| Compound | System | Theory | Remark | Result |
|---|---|---|---|---|
| amorphous SiO2 with 4.1 OH per nm² | reaction C6H15Si* + H2 → C6H16Si + H* at a full inhibitor layer of butyl(dimethylamino)dimethylsilane (bound by SiMe2(nBu)(NMe2) + H* → SiC6H15* + C2H7N; 2.1 per nm²), 1.45 nm² cell | optB88-vdW//r²SCAN+rVV10 | r2SCAN+rVV10 missed its lab check on layers' densities and losses; one patch of a glass that a learned potential made; the slab has a lower form | activation energy Ea referenced to the adsorbed state 2.51 eV; saddle-point energy relative to the isolated reactants 2.44 eV; reaction energy to the adsorbed products, relative to the separated reactants 1.20 eV; reaction energy from the separated reactants to the separated products 2.01 eV; reaction energy for desorption of the gaseous product 0.81 eV |
| TiN (100), bare | bis(cyclopentadienyl)nickel adsorbed on a full inhibitor layer of butanethiol (bound by BuSH → C4H9S* + ½ H2; 5.6 per nm²), 1.78 nm² supercell, gas pressure 10 Pa | transition-state theory on rev-vdW-DF2//r²SCAN+rVV10 | not checked against measurements; the reference layer relaxed to a lower form; with estimated vibrations | log10(θ) at adsorption-desorption equilibrium for the intact molecule, 250 °C, reactions ignored -10.2 |
| amorphous HfO₂ with 6.7 OH/nm² | reaction O-H* + Hf(OiPr)4 → O-Hf(OiPr)3* + iPrOH (Hf(OiPr)4 = tetraisopropoxohafnium) at a full inhibitor layer of aniline (bound by aniline + OH* → C6H6N* + H2O; 4.2 per nm²), surface cell area 1.19 nm² | HSE06-D3(BJ)//r²SCAN+rVV10 | not checked against measurements; a surface atom is drawn up, over an unknown barrier; an unconfirmed saddle; crowded by its periodic images; one patch of a glass that a learned potential made | activation energy Ea referenced to the adsorbed state 1.90 eV |
| clean tungsten (110) surface | reaction C3H7O* + H2O → iPrOH + OH* at a full inhibitor layer of isopropanol (bound by iPrOH → C3H7O* + ½ H2; 4.0 per nm²), surface cell area 1.48 nm² | rev-vdW-DF2//r²SCAN+rVV10 | r2SCAN+rVV10 missed its lab check on layers' densities and losses; the top comes before the co-reactant splits | saddle-point energy relative to the isolated reactants -0.22 eV |